First-principles data

NiGa2Al6 (P-62m) / DFT-r2SCAN / resistivity times mean free path along worst axis: 21.4 ×10⁻¹⁶ Ω m²
rhombohedral Rb3GeF7 (#166) / DFT-r2SCAN / formation energy: -2.96 eV/atom
tetragonal HfPd2Zn (#139) / DFT-r2SCAN (remark: metallic, and in good metals electrons carry most of the heat) / bulk over shear modulus: 3.08 / longitudinal sound speed: 4.48 km/s / transverse sound speed: 2.13 km/s / mean sound speed: 2.40 km/s / Debye temperature: 285 K / minimum lattice thermal conductivity: 0.77 W/(m K)
monoclinic RbK5O3 (#12) / r2SCAN+rVV10 / volume: 25.7 Å³/atom
monoclinic PtBrCl3 (#9) / r2SCAN+rVV10 shifted to the HSE06 gap / refractive index at 589 nm (nearly perpendicular to the bc plane): 2.75 / refractive index at 589 nm (along b): 2.85 / refractive index at 589 nm (at 3° from c): 3.04
orthorhombic ytterbium orthoaluminate (#62) / DFT-r2SCAN / site moments (Yb): 0.93 μB
Sr7SiN6 (Pbcn) / r2SCAN shifted to the HSE06 gap / refractive index at long wavelengths: 2.36 / electronic permittivity: 5.55 / refractive index at 589 nm: 2.56 / birefringence at long wavelengths: 0.008 / birefringence at 589 nm: 0.018 / onset of direct absorption at 1 per μm: 2.51 eV
orthorhombic Ba2Rh2Zn (#71) / DFT-r2SCAN / nearest neighbours (Rh–Zn): 2.55 Å / nearest neighbours (Ba–Rh): 3.24 Å
Sc4Ru2ZnGa (R-3m) / DFT-r2SCAN / permittivity at 633 nm (ε1): 6.5 / permittivity at 633 nm (ε2): 12
beta-ZrNiH (#63) / DFT-r2SCAN / plasma frequency: 4.61 eV / rms Fermi velocity: 4.49 ×10⁵ m/s / resistivity times mean free path: 11.0 ×10⁻¹⁶ Ω m² / lowest plasma frequency: 2.67 eV / highest plasma frequency: 5.64 eV / resistivity times mean free path along best axis: 7.37 ×10⁻¹⁶ Ω m²
rhombohedral NiSc2TiO6 (#146) / r2SCAN+U / bulk modulus: 188 GPa
cubic Ag3TiS4 (#215) / r2SCAN+rVV10 / elastic constant (C11): 55.0 GPa / elastic constant (C12): 14.8 GPa / elastic constant (C44): 3.9 GPa
tetragonal K6PbO5 (#107) / DFT-r2SCAN / formation energy: -1.31 eV/atom
tetragonal TiNi6In (#123) / DFT-r2SCAN / volume: 12.0 Å³/atom
orthorhombic BaIn2Ga4 (#71) / DFT-r2SCAN / field gradient Vzz (Ba): 0.65 ×10²¹ V/m² / field gradient's asymmetry (Ba): 0.56 / quadrupole coupling size (Ba): 3.68 MHz / highest NQR line (Ba): 1.93 MHz / field gradient Vzz (In): -15.9 ×10²¹ V/m² / field gradient's asymmetry (In): 0.31
hexagonal La2RhGe3 (#191) / DFT-r2SCAN / states at the Fermi level: 0.49 per eV per atom